At the r2SCAN level, tetragonal BeSiAs₂(110) in P4̄2c, no. 112 shows a surface energy per unit area of 1.00 J m-2. At the r2SCAN level, orthorhombic perovskite calcium iridate(301) shows a surface energy per unit area of 1.49 J m-2. According to r2SCAN+rVV10, trigonal HfNb₅(101̄2) in P3̄m1, no. 164 has a surface energy per unit area of 2.37 J m-2. At the r2SCAN level, trigonal Ba₂LaAs₂I(0001) in P3̄m1, no. 164 (remark: may be polar) shows a surface energy per unit area of 0.66 J m-2. At the r2SCAN level, the (110) surface of In8SnO8 in Fm-3m shows a surface energy per unit area of 0.48 J m-2. According to r2SCAN+rVV10, trigonal Ge₂SbO₆(101̄2) in P3̄1m, no. 162 has a surface energy per unit area of 0.57 J m-2. According to r2SCAN, tetragonal MgGa₂GeN₄(100) in I4̄, no. 82 has a surface energy per unit area of 2.56 J m-2. According to LDA, monoclinic Pd₃Se₄(103) in C2/m, no. 12 has a surface energy per unit area of 0.68 J m-2.